Ca₂YAgSe₄ [P2/m], As_Se center (next to 2 Ag, 3 Ca and 1 Y), 1/16 substitution / GGA-PBEsol (remark: doubtful: the moment doesn't fit the electron count, so bands are partly filled on this k-mesh) / net spin moment of the cell: 0.556 μB / largest spin moment on one atom: 0.122 μB
β-AgAlO₂, Nb_Ag center, 1/8 substitution / r²SCAN (remark: doubtful: the moment doesn't fit the electron count, so bands are partly filled on this k-mesh) / net spin moment of the cell: 2.889 μB / largest spin moment on one atom: 1.467 μB
ZnTe [P6₄22], Zr_Zn center, 1/12 substitution / r²SCAN (remark: doubtful: the moment doesn't fit the electron count, so bands are partly filled on this k-mesh) / net spin moment of the cell: 1.679 μB / largest spin moment on one atom: 1.024 μB
Hf₂Sn₂S₇Se [Pm], Bi_Sn center (next to 4 S and 2 Se), 1/4 substitution / DFT-LDA (remark: doubtful) / net spin moment of the cell: 0.012 μB / largest spin moment on one atom: 0.001 μB
BaTiO₃ [P2₁/m], Sc_Ba center, 1/6 substitution / r²SCAN / net spin moment of the cell: 1 μB / largest spin moment on one atom: 0.390 μB
Rb₂SrCaAs₂ [P-4m2], neutral V_Ca center, 24 atoms per supercell / r²SCAN / net spin moment of the cell: 2 μB / largest spin moment on one atom: 0.314 μB
MgVO₂ [I4₁/amd], Zr_V center, 1/8 substitution / r²SCAN / net spin moment of the cell: 1 μB / largest spin moment on one atom: 2.329 μB
Sr₃SiO₅ [P4/ncc], Bi_Sr center (6-fold site), 1/12 substitution / GGA-PBEsol / net spin moment of the cell: 1 μB / largest spin moment on one atom: 0.199 μB